Computed values

Ge1 Mg2 (P-62m, hexagonal) / r2SCAN / mean atomic volume 19.9 Å3/atom
Ag1 Al1 Au1 (I4mm, tetragonal) / r2SCAN / imaginary part of the interband dielectric function at 0.5 eV 9.8 / imaginary part of the interband dielectric function at 0.75 eV 11 / imaginary part of the interband dielectric function at 1 eV 24 / imaginary part of the interband dielectric function at 1.25 eV 47 / imaginary part of the interband dielectric function at 1.5 eV 28 / imaginary part of the interband dielectric function at 2 eV 15
Ca1 Np2 Rb3 S6 (C2/m, monoclinic) / r²SCAN+rVV10 / total spin mag. moment incl. SO coupling 6.73 μB per formula unit
Au1 Ir1 Zn1 (P4/nmm, tetragonal) / r2SCAN / plasma frequency ω_p 5.69 eV / √⟨v_F²⟩ 5.44 ×10⁵ m/s / bulk resistivity × electron mean free path 10.4 ×10⁻¹⁶ Ω m² / ħω_p,min 3.69 eV / maximum plasma frequency 6.46 eV / ρλ along the most favorable axis 8.31 ×10⁻¹⁶ Ω m²
LaNiIr (Imma) / r2SCAN / σ_abs/V for a small spherical nanoparticle in water at λ = 400–700 nm 13 μm²/μm³ / σ_abs/V for a small spherical nanoparticle in water at λ = 700–1350 nm 3.2 μm²/μm³
C₂₁H₁₅N₃O (P-1, triclinic) / r²SCAN+rVV10 shifted to the HSE06 gap / long-wavelength limit of the optical refractive index n_∞ 1.94 / electronic dielectric constant 3.77 / index of refraction at 589 nm 2.06 / long-wavelength birefringence 0.591 / birefringence at a wavelength of 589 nm 0.773 / Abbe's number 8.5
Ba2SeO5 (I4mm) / HSE06 / computed minimum direct energy gap 3.86 eV / bandgap calculated with spin–orbit coupling (SOC) 3.86 eV
Co1 Fe1 V1 (I4mm, tetragonal) / r2SCAN / R at λ = 450 nm 55 % / R at λ = 550 nm 51 % / R at λ = 633 nm 56 % / R at λ = 650 nm 55 %